{"formula": "MoMn2P12 (10-1) surface", "sg": "C2/c, monoclinic", "case": "NM calculation", "xc": "r²SCAN", "WF [eV]": 5.29}